| compound | space group | system | theory | remark | result |
|---|---|---|---|---|---|
| Fe3Co3Ni4 | P3m1 | Ru substituting for Fe (site 3 of 3), 16.7% Ru | DFT (r2SCAN) | - | D(E) averaged from about 0.4 eV below to about 0.4 eV above E_F 0.863 states/eV per atom; degree of spin polarisation around E_F -57.11 %; net magnetic moment of the simulation cell (spin only) 29.76 Bohr magnetons; maximum local spin moment 2.873 Bohr magnetons |
| Au₂SiSb₅Se₆ | Cm | two solute atoms far from each other | DFT-LDA | - | D(E) averaged from about 0.4 eV below to about 0.4 eV above E_F 0.348 states/eV per atom |
| CoRuMgSi | F-43m | - | hybrid DFT (HSE06) | - | D(E) averaged from about 0.4 eV below to about 0.4 eV above E_F 0.254 states/eV per atom |
| Al₅CuNi₆ | C2/m | - | DFT (r2SCAN) | - | D(E) averaged from about 0.4 eV below to about 0.4 eV above E_F 0.512 states/eV per atom |
| Sn₂GeTe₄ | C2/m | - | DFT (PBEsol) | - | D(E) averaged from about 0.4 eV below to about 0.4 eV above E_F 0.397 states/eV per atom; Hill-averaged shear modulus G_H 14.29 GPa; Young's modulus E in the Hill approximation 37.89 GPa; Poisson's ratio (Voigt–Reuss–Hill average) 0.326; polycrystalline longitudinal elastic wave velocity v_l 2.926 km s⁻¹; aggregate shear-wave velocity V_S 1.488 km s⁻¹ |
| TaW3S7Te | P1 | neutral S vacancy (site 4 of 7), 24-atom cell | rVV10 | doubtful: it relaxed to a cell whose proportions differ from the given one's by over 8% | D(E) averaged from about 0.4 eV below to about 0.4 eV above E_F 0.212 states/eV per atom |
| Ga₆CoBa | P4/mmm | - | DFT (PBEsol) | - | D(E) averaged from about 0.4 eV below to about 0.4 eV above E_F 0.497 states/eV per atom; Hill-averaged shear modulus G_H 39.25 GPa; Young's modulus E in the Hill approximation 100.2 GPa; C11 129.5 GPa; C12 41.68 GPa; C13 51.09 GPa |
| Pt₃SnSe₈ | P-3m1 | - | HSE12 | - | D(E) averaged from about 0.4 eV below to about 0.4 eV above E_F 0.054 states/eV per atom |